crystal, space group, functional, result
Hg2PF, R3m, optB88-vdW, average DOS within approximately ±0.2 eV of the Fermi level 0.217 states/eV per atom; avg. Fermi velocity v_F 5.319 10⁵ m/s
trigonal ordered As₂Se₀.₅S₀.₅, "P3̄m1, trigonal", r²SCAN+rVV10, E_form -0.03 eV atom⁻¹